Calculated properties

According to DFT (r2SCAN), migration of the phosphorus interstitial in cubic TiN in Fm-3m, cubic (kick-out configuration with P in place of N at the energy minimum, taken at the highest saddle for 3D migration, with 2 N and 2 Ti around P) has a nearest P–N separation of 1.77 Å, a nearest P–Ti separation of 2.11 Å, a separation of the phosphorus atom from the closest ideal P-neighboring nitrogen lattice site of 1.50 Å and a site-to-site distance d for the P jump of 1.49 Å.